Calculated properties

| Compound | Space group | Case | Theory | Transition level above valence band (+1/-1) [eV] | Transition level below conduction band (+1/-1) [eV] |
|---|---|---|---|---|---|
| BaMg2Sb2 | P-3m1 | interstitial H | r²SCAN+rVV10 with HSE06 band edges | 0.41 | 0.95 |